Simulation summary

Li2GaBSe4 [I-4], at the lattice parameters of Li2GaBS4 by SCAN+rVV10 -> calculated minimum direct band gap 2.356 eV
CsNaSe [P4/nmm] by HSE06 -> calculated bandgap energy 3.03 eV